Simulation summary

| Formula | Case | Theory | Remark | Post-relaxation distance between the moved O and the closest Al [Å] |
|---|---|---|---|---|
| short-circuited RhAl(110)/ZrO2(001)/RhAl(110) capacitor with a ferroelectric Pca2_1 film | 8 cation planes thick, CsCl-type RhAl strained to fit the film, abrupt single-domain model, polarization counted from cubic fluorite, polarized from bottom to top, with one O moved from the film's outermost layer into the electrode at the top interface, one per 80 Å², neutral cell | r2SCAN+rVV10 | not checked against measurements; an electrode reconstructed; the defect may be spread over several sites | 1.83 |